First-principles data

r²SCAN gives FeCo2PtN in P4/mmm a volume scaling exponent of the magnetic moment of 0.32 and a hydrostatic bulk modulus of 234 GPa.
r²SCAN predicts that MgMnRh₂ in Fm-3m, cubic has a volume scaling exponent of the magnetic moment of 0.56 and a hydrostatic bulk modulus of 152 GPa.
r²SCAN gives Ti₃Pd₂Cu in Cmmm, orthorhombic a volume scaling exponent of the magnetic moment of 0.90 and a hydrostatic bulk modulus of 151 GPa.
r²SCAN predicts that Ti5Sb3 in Pnma has a volume scaling exponent of the magnetic moment of 13.3 and a hydrostatic bulk modulus of 92.6 GPa.
r²SCAN gives Sc₆NiSe₂ in P-62m, hexagonal a volume scaling exponent of the magnetic moment of 0.96 and a hydrostatic bulk modulus of 81.7 GPa.
r²SCAN gives Ni₅Pt in C2/m, monoclinic a volume scaling exponent of the magnetic moment of 0.73 and a hydrostatic bulk modulus of 203 GPa.
r²SCAN predicts that C15 HfZn2 in Fd-3m has a volume scaling exponent of the magnetic moment of 0.42 and a hydrostatic bulk modulus of 122 GPa.
r²SCAN gives ZrTiSi in P4/nmm a volume scaling exponent of the magnetic moment of 1.22 and a hydrostatic bulk modulus of 136 GPa.
r²SCAN gives VAu4 in I4/m a volume scaling exponent of the magnetic moment of 0.72 and a hydrostatic bulk modulus of 145 GPa.
r²SCAN gives Nb₆NiGa in Pm-3, cubic a volume scaling exponent of the magnetic moment of 1.29 and a hydrostatic bulk modulus of 180 GPa.
r²SCAN predicts that TiFe₁₂ in I4/mmm, tetragonal has a volume scaling exponent of the magnetic moment of 0.63 and a hydrostatic bulk modulus of 157 GPa.
r²SCAN predicts that Ni2RhGa in P4/mmm has a volume scaling exponent of the magnetic moment of 2.45 and a hydrostatic bulk modulus of 202 GPa.